Calculated properties

formula, case, method, remark, Φ_bare [eV]
bare Cu(100), "ordered monolayer of the thiol C2H6S (R-SH → RS* + ½ H2, R = ethyl), 3.94 molecules per nm², 1 per cell", rev-vdW-DF2, not checked against measurements, 4.81